Mn2InGa2 (space group Cmmm) / r²SCAN (remark: not the ground state; doubtful) / volume 16.9 Å³/atom
Al5As2Sb3 (space group I-4m2), -2% biaxial strain in the (001) plane / PET-OMAD-S+D3(BJ) (machine-learned potential) / volume 25.2 Å³/atom
Hg2LiBSe4 (space group I-4), (001)-plane biaxial strain: +3% / optB88-vdW / volume 24.4 Å³/atom
Ta2GaC MAX phase (space group P63/mmc), +2.4% uniaxial strain along [1-100] / r²SCAN+SOC / volume 14.3 Å³/atom
Mo2W2GeSi7 (space group P4mm) / GGA-PBEsol / volume 13.5 Å³/atom
PdPt7Si4 (space group I-42m) / HSE / volume 15.3 Å³/atom
Hg4OTe3 (space group P3m1) / LDA / volume 29.1 Å³/atom
Cs6B2SO5 (space group Pm) / MACE-MPA-0 (machine-learned potential) / volume 33.7 Å³/atom